UCo2Zn20 [#227] | DFT (r2SCAN) | N(E_F) 0.33 per eV per atom
MgCoO3 [#2] | r2SCAN+U | single-crystal elastic constant C45 0.5 GPa | single-crystal elastic constant C46 -1.8 GPa | single-crystal elastic constant C56 4.7 GPa